Computed values

KBiO3 (potassium bismuthate) [R-3] / HSEsol / calculated Eg (direct): 3.01 eV / bandgap calculated with spin–orbit coupling (SOC): 2.91 eV / crystallographic density Dx: 5.95 g/cm³ / energy above the lowest-energy combination of other phases: -58 meV/atom [lab value: KBiO3 (phase not stated): band gap 2.04 eV]
NaAgMgZnGa2S6 [C2] / hybrid DFT (HSE06) / calculated Eg (direct): 2.80 eV / crystallographic density Dx: 3.46 g/cm³